Simulation summary

Crystal, Space group, Functional, Remark, Result
TiAg2CaS4, "I-42m, tetragonal", DFT (r2SCAN), signs depend on the cell's orientation, piezoelectric stress coefficient (e14) -0.16 C/m²; piezoelectric stress coefficient (e36) -0.78 C/m²
AgNd3SiS7, "P6_3, hexagonal", DFT (r2SCAN), signs depend on the cell's orientation, piezoelectric stress coefficient (e14) 0.15 C/m²; piezoelectric stress coefficient (e15) 0.26 C/m²; piezoelectric stress coefficient (e31) 0.35 C/m²; piezoelectric stress coefficient (e33) -0.56 C/m²
Al4BaSe7, "Pc, monoclinic", r2SCAN+rVV10 and r2SCAN, signs depend on the cell's orientation, piezoelectric stress coefficient (e31) -0.02 C/m²; piezoelectric stress coefficient (e32) -0.18 C/m²; piezoelectric stress coefficient (e33) 0.23 C/m²; piezoelectric stress coefficient (e35) 0.33 C/m²
ZrV3O9, Cc, r2SCAN+U and HSE06, signs depend on the cell's orientation, piezoelectric stress coefficient (e11) -0.18 C/m²; piezoelectric stress coefficient (e12) -0.20 C/m²; piezoelectric stress coefficient (e13) -0.10 C/m²; piezoelectric stress coefficient (e15) -0.09 C/m²; piezoelectric stress coefficient (e24) 0.00 C/m²; piezoelectric stress coefficient (e26) 0.08 C/m²
BaSi2P2, P42mc, DFT (r2SCAN), signs depend on the cell's orientation, piezoelectric stress coefficient (e15) -0.05 C/m²; piezoelectric stress coefficient (e31) -0.01 C/m²; piezoelectric stress coefficient (e33) -0.03 C/m²
BaAg2TiSe3S, P1, r2SCAN+rVV10 and r2SCAN, signs depend on the cell's orientation, piezoelectric stress coefficient (e31) 0.19 C/m²; piezoelectric stress coefficient (e32) 0.16 C/m²; piezoelectric stress coefficient (e33) 0.02 C/m²; piezoelectric stress coefficient (e34) -0.02 C/m²; piezoelectric stress coefficient (e35) 0.10 C/m²; piezoelectric stress coefficient (e36) 0.21 C/m²
TeS2, "C2, monoclinic", r2SCAN+rVV10 and r2SCAN, signs depend on the cell's orientation, piezoelectric stress coefficient (e34) -0.34 C/m²; piezoelectric stress coefficient (e36) 0.06 C/m²
VTi2MgO6, "R3, rhombohedral", r2SCAN+U and HSE06, signs depend on the cell's orientation, piezoelectric stress coefficient (e11) 0.39 C/m²; piezoelectric stress coefficient (e14) 0.11 C/m²; piezoelectric stress coefficient (e15) 2.36 C/m²; piezoelectric stress coefficient (e22) 0.68 C/m²; piezoelectric stress coefficient (e31) 0.92 C/m²; piezoelectric stress coefficient (e33) 1.81 C/m²
SiTe, "C2, monoclinic", r2SCAN+rVV10 and r2SCAN, signs depend on the cell's orientation, piezoelectric stress coefficient (e14) 0.04 C/m²; piezoelectric stress coefficient (e16) -0.28 C/m²; piezoelectric stress coefficient (e21) -0.41 C/m²; piezoelectric stress coefficient (e22) -0.51 C/m²; piezoelectric stress coefficient (e23) -0.10 C/m²; piezoelectric stress coefficient (e25) 0.02 C/m²
MoW3Se4S4, "P3m1, trigonal", r2SCAN+rVV10 and r2SCAN, signs depend on the cell's orientation, piezoelectric stress coefficient (e15) 0.00 C/m²; piezoelectric stress coefficient (e22) 0.05 C/m²; piezoelectric stress coefficient (e31) 0.00 C/m²; piezoelectric stress coefficient (e33) 0.00 C/m²
Ag2O3, "Fdd2, orthorhombic", DFT (r2SCAN), signs depend on the cell's orientation, piezoelectric stress coefficient (e15) 0.22 C/m²; piezoelectric stress coefficient (e24) -0.03 C/m²; piezoelectric stress coefficient (e31) 0.36 C/m²; piezoelectric stress coefficient (e32) 0.21 C/m²; piezoelectric stress coefficient (e33) 0.07 C/m²
GaInCa2S5, "Cmc2_1, orthorhombic", DFT (r2SCAN), signs depend on the cell's orientation, piezoelectric stress coefficient (e15) 0.29 C/m²; piezoelectric stress coefficient (e24) 0.26 C/m²; piezoelectric stress coefficient (e31) 0.27 C/m²; piezoelectric stress coefficient (e32) 0.83 C/m²; piezoelectric stress coefficient (e33) 0.35 C/m²
VCu2RbS4, "Ama2, orthorhombic", DFT (r2SCAN), signs depend on the cell's orientation, piezoelectric stress coefficient (e15) 0.21 C/m²; piezoelectric stress coefficient (e24) 0.03 C/m²; piezoelectric stress coefficient (e31) 0.07 C/m²; piezoelectric stress coefficient (e32) 0.00 C/m²; piezoelectric stress coefficient (e33) 0.09 C/m²
NiW3P6O24, "P1, triclinic", r2SCAN+U and HSE06, signs depend on the cell's orientation, piezoelectric stress coefficient (e31) 0.13 C/m²; piezoelectric stress coefficient (e32) 0.12 C/m²; piezoelectric stress coefficient (e33) -0.13 C/m²; piezoelectric stress coefficient (e34) -0.04 C/m²; piezoelectric stress coefficient (e35) 0.04 C/m²; piezoelectric stress coefficient (e36) -0.04 C/m²
CdAg2GeTe2Se2, "C2, monoclinic", r2SCAN+rVV10 and r2SCAN, signs depend on the cell's orientation, piezoelectric stress coefficient (e34) -0.02 C/m²; piezoelectric stress coefficient (e36) -0.08 C/m²
SrS2O6, "R3, rhombohedral", r2SCAN+rVV10 and r2SCAN, signs depend on the cell's orientation, piezoelectric stress coefficient (e11) 0.00 C/m²; piezoelectric stress coefficient (e14) 0.00 C/m²; piezoelectric stress coefficient (e15) -0.01 C/m²; piezoelectric stress coefficient (e22) 0.14 C/m²; piezoelectric stress coefficient (e31) -0.03 C/m²; piezoelectric stress coefficient (e33) -0.08 C/m²